Simulation summary

We ran PBEsol on rescaled r²SCAN geometries on I in an interstitial position ($\mathrm{I_{i}}$) in IrSi [Pnma] (I on the Si site with the host atom pushed off it, p(HI) = p(H$_2$) = 1 bar, assuming no compound formation) (remark: not checked against measurements; the lowest interstitial has a host atom off its site, which may take a high barrier to reach; the small cell strains the interstitial, raising its energy) and found that its log₁₀ solubility of I (I/host atomic ratio) at 100 °C is -83.8, its log₁₀ solubility of I (I/host atomic ratio) at 400 °C is -48.8 and its log₁₀ solubility of I (I/host atomic ratio) at 800 °C is -32.4.
When I bound to a monovacancy in Pt [Fm$\bar{3}$m] (equilibrium vacancies, 1 bar HI + 1 bar H$_2$, compound formation excluded) is calculated with r²SCAN+rVV10 on rescaled r²SCAN geometries (remark: not checked against measurements; run without spin, though r2SCAN would give the crystal moments), the log₁₀ solubility of I (I/host atomic ratio) at 100 °C is -37.5, the log₁₀ solubility of I (I/host atomic ratio) at 400 °C is -22.7 and the log₁₀ solubility of I (I/host atomic ratio) at 800 °C is -15.8.
When I in an interstitial position ($\mathrm{I_{i}}$) in RhAl [Pm$\bar{3}$m] (1 bar I2 atmosphere, in the absence of compound formation) is calculated with r²SCAN+rVV10 on rescaled r²SCAN geometries (remark: not checked against measurements; the small cell strains the interstitial, raising its energy), the log₁₀ solubility of I (I/host atomic ratio) at 100 °C is -173.7, the log₁₀ solubility of I (I/host atomic ratio) at 400 °C is -98.3 and the log₁₀ solubility of I (I/host atomic ratio) at 800 °C is -63.3.
When interstitial I in RuSi [Pm-3m] (I takes a site of Si and pushes that atom out, under 1 bar of I2, if no compound forms) is calculated with r²SCAN+rVV10 on rescaled r²SCAN geometries (remark: not checked against measurements; the small cell strains the interstitial, raising its energy), the log₁₀ solubility of I (I/host atomic ratio) at 100 °C is -171.6, the log₁₀ solubility of I (I/host atomic ratio) at 400 °C is -96.9 and the log₁₀ solubility of I (I/host atomic ratio) at 800 °C is -62.2.
We ran PBEsol on rescaled r²SCAN geometries on I in an interstitial position ($\mathrm{I_{i}}$) in TaC [Fm$\bar{3}$m] (I on the C site with the host atom pushed off it, p(HI) = p(H$_2$) = 1 bar, assuming no compound formation) (remark: not checked against measurements; the small cell strains the interstitial, raising its energy) and found that its log₁₀ solubility of I (I/host atomic ratio) at 100 °C is -193.1, its log₁₀ solubility of I (I/host atomic ratio) at 400 °C is -109.3 and its log₁₀ solubility of I (I/host atomic ratio) at 800 °C is -70.4.
We ran r2SCAN on interstitial I in Al [Fm-3m] (I takes a site of Al and pushes that atom out, under 1 bar each of HI and H2, if no compound forms) (remark: not checked against measurements; the small cell strains the interstitial, raising its energy) and found that its log₁₀ solubility of I (I/host atomic ratio) at 100 °C is -94.0, its log₁₀ solubility of I (I/host atomic ratio) at 400 °C is -53.8 and its log₁₀ solubility of I (I/host atomic ratio) at 800 °C is -35.1.